DFT results

HSE gives Fe substituting for B in cubic BN (charge 0, spin 5/2, about Td symmetry, nucleus: B with 4 N at 1.53 to 1.58 Å, 2.61 Å from the atom with the most spin, mean of 12 alike) a ¹¹B quadrupolar coupling constant C_Q of 0.26 MHz, a η of 0.75, a local spin population from Voronoi analysis of 0.012 electrons, a local s-channel spin population (PAW-sphere projection) of 0.002 electrons and a l = 1 component of the spin population in the atom's PAW sphere of 0.003 electrons.